First-principles data

Q: What does r²SCAN+rVV10 give for Y4SnTe2Se [P2/m]?
A: The C44 is 57.2 GPa, the C55 is 57.3 GPa, the C66 is 42.0 GPa, the C15 is -23.7 GPa, the C25 is 22.6 GPa and the C35 is 0.1 GPa.